Within transition-state theory on optB88-vdW//r2SCAN+rVV10, tetrakis(dimethylamido)hafnium adsorbed on a full inhibitor layer of 2,2,6,6-tetramethyl-3,5-heptanedione (enol) (bound by Hthd + OH* → C11H19O2* + H2O; 1.4 per nm²), less one molecule per cell, on amorphous SiO2 with 4.1 OH/nm² (simulation cell cross-section 1.45 nm²) (remark: not checked against measurements; one patch of a glass that a learned potential made; the slab has a lower form; with estimated vibrations) is found to have an Arrhenius desorption activation energy of the intact molecule at 250 °C of 1.32 eV, a log10 of the molecular desorption rate constant in s⁻¹ at 150 °C of 6.6, a log10 of the molecular desorption rate constant in s⁻¹ at 250 °C of 9.6 and a log10 of the molecular desorption rate constant in s⁻¹ at 350 °C of 11.6.